When La$_9$Ni$_5$O$_{19}$ (Fmm2) is calculated with r²SCAN+DMFT at 600 K, paramagnetic, the largest instantaneous local moment along one axis by DMFT is 1.88 μB and the paramagnet's largest lasting local moment along one axis by DMFT is 1.82 μB.
When NaRuO(AsO4) (C2/c) is calculated with DFT-r2SCAN, the largest atomic moment is 0.76 μB, the magnetisation is 0.00 T and the lead of parallel spins over the best other order is -129.2 meV per magnetic atom.